First-principles data

r2SCAN run on tetragonal Ni2PPd (321) [I-4], ISPIN = 1 finished: surface formation energy = 1.62 J m⁻²
r2SCAN run on monoclinic O15Pt2V8 (10-1) [C2/c] finished: surface formation energy = 0.79 J m⁻²
r2SCAN+U run on tetragonal FeO6SbZr (110) [P4_2nm] finished: surface formation energy = 1.09 J m⁻²
r2SCAN+rVV10 run on cubic ordered Ge0.125Si0.875 (211) [P-43m] finished: surface formation energy = 1.67 J m⁻²
r2SCAN run on diamond cubic Si [Fd-3m], (100) surface finished: surface formation energy = 1.49 J m⁻²; vs measured: surface energy 1.36 J/m² (diamond, single crystal, (100) face)
r2SCAN run on Mg2Tb Laves phase (11-20) finished: surface formation energy = 0.98 J m⁻²
r2SCAN run on Ni2RhP [I-4], (100) surface finished: surface formation energy = 1.91 J m⁻²
r2SCAN run on orthorhombic lithium magnesium germanate (010) [Pmn2_1] finished: surface formation energy = 0.55 J m⁻²
r2SCAN run on triclinic Fe4O9Ti2 (001) [P1] finished: surface formation energy = 0.90 J m⁻²
r2SCAN run on monoclinic O6SrW2 (11-1) [C2/m] finished: surface formation energy = 0.61 J m⁻²
r2SCAN run on tetragonal Mn2Pt9Ta (001) [P4/mmm] finished: surface formation energy = 2.11 J m⁻²
r2SCAN run on tetragonal HgSe4SnTl2 (310) [I-42m] finished: surface formation energy = 0.23 J m⁻²
r2SCAN run on orthorhombic B16Co5 (011) [Pmma], ISPIN = 1 finished: surface formation energy = 2.46 J m⁻²
r2SCAN run on half-Heusler CoMnSb (100) finished: surface formation energy = 1.60 J m⁻²
r2SCAN run on tetragonal Cu8Ga (211) [I4/mmm] finished: surface formation energy = 1.65 J m⁻²
r2SCAN run on tetragonal AlAu2GaS4 (101) [I-4] finished: surface formation energy = 0.15 J m⁻²
r2SCAN run on orthorhombic AsScTe (103) [Pnma] finished: surface formation energy = 0.61 J m⁻²
r2SCAN run on Mn2Nb Laves phase (11-20) finished: surface formation energy = 2.18 J m⁻²
r2SCAN run on rhombohedral AgCd2Li6 (12-32) [R-3m] finished: surface formation energy = 0.66 J m⁻²
r2SCAN run on cubic mercury ferrite (311) [Fd-3m] (remark: perhaps lowered by a distortion) finished: surface formation energy = 0.90 J m⁻²
r2SCAN+rVV10 run on orthorhombic AlHo4S2 (131) [Cmcm] finished: surface formation energy = 1.27 J m⁻²
r2SCAN run on tetragonal F14K5Sc3 (001) [P4/mnc] (remark: may be polar) finished: surface formation energy = 1.13 J m⁻²
r2SCAN run on L12 Ni3Pt (221) [Pm-3m] finished: surface formation energy = 2.11 J m⁻²
r2SCAN run on orthorhombic AsCoMo (111) [Pnma] finished: surface formation energy = 1.55 J m⁻²
r2SCAN+rVV10 run on triclinic KNaO7S2 (010) [P-1] finished: surface formation energy = 0.22 J m⁻²
r2SCAN run on FeAu3 [P4/mmm], (212) surface finished: surface formation energy = 1.06 J m⁻²
r2SCAN run on Ag2MgGeO4 [I-4], (123) surface (remark: may be polar) finished: surface formation energy = 1.05 J m⁻²
r2SCAN+U run on monoclinic Ni2O5S (201) [C2/m] (remark: perhaps lowered by a distortion) finished: surface formation energy = 0.60 J m⁻²
r2SCAN run on cubic protactinium(IV) oxide (331) [Fm-3m] finished: surface formation energy = 1.37 J m⁻²
r2SCAN run on orthorhombic dimagnesium silicate (130) [Cmc2_1] finished: surface formation energy = 0.88 J m⁻²
r2SCAN run on orthorhombic Al4CoGd (150) [Cmcm] finished: surface formation energy = 1.57 J m⁻²
r2SCAN run on Au8Cd [I4/mmm], (211) surface (remark: perhaps lowered by a distortion) finished: surface formation energy = 0.91 J m⁻²